DFT results

compound & symmetry & method & density [g cm⁻³] & signed distance to the hull of all other phases (positive above) [meV/atom] & cohesive energy [eV atom⁻¹] & Fermi-level density of states [per eV per atom] \\
\hline
IrB2 & C2/m & DFT (r2SCAN) & 12.55 & 78 & 6.60 & 0.36 \\